| Compound | Symmetry | Case | experiment | Functional | Calculated energy band gap [eV] |
|---|---|---|---|---|---|
| chalcopyrite silver indium disulfide | I-42d | - | band gap = 1.9 eV (chalcopyrite, 298 K, low-temperature form) | HSE | 1.55 |
| trigonal Sc₆O | P-31m | at 2 GPa | - | WC | 0.00 |